CuAuMg6Zn4 (Imm2) was studied in SevenNet-0 (machine-learned potential) (remark: doubtful: the cell and its end members may not have kept one structure), where its energy relative to the composition-weighted average of AuMg3Zn2 and CuMg3Zn2 in their Amm2 forms equals 5.151 meV atom⁻¹.